DFT results

1. fcc Al(111)/TiN(111)/fcc Al(111) junction with 7 atomic layers of N-terminated rock-salt TiN, bottom electrode first and aligned with the top one, up to 3.7% strain, close-packed rows parallel: DFT-r2SCAN (remark: an idealized interface) net Bader charge per area of the lower Al 21.0 e/nm², net Bader charge per area of the TiN -42.0 e/nm², net Bader charge per area of the upper Al 21.0 e/nm²